Simulation summary

With r2SCAN-L, we obtain for a P substitutional on O (6-fold site) in La<sub>2</sub>CuO<sub>4</sub> (lanthanum copper oxide) (space group Cmce, no. 64) (1 in 16) (remark: doubtful: it includes the strain energy of another functional's geometry) a substitution energy E<sub>sub</sub> of 4.85 eV. Calculations on a Br substitutional on S (site 1 of 2) in Ni<sub>3</sub>Cs<sub>2</sub>S<sub>4</sub> (space group P6<sub>3</sub>/mmc, no. 194) (1 in 16) with DFT (LDA) (remark: doubtful: it includes the strain energy of another functional's geometry) yield a substitution energy E<sub>sub</sub> of 0.67 eV.